r2SCAN run on MgCu4Al8 in I4/mmm, tetragonal finished: mean net atomic charge of Mg from Bader analysis = 1.61 e, mean net atomic charge of Cu from Bader analysis = -1.59 e, mean net atomic charge of Al from Bader analysis = 0.59 e
r2SCAN run on Zr2As in I4/mmm, tetragonal finished: mean net atomic charge of Zr from Bader analysis = 0.95 e, mean net atomic charge of As from Bader analysis = -1.91 e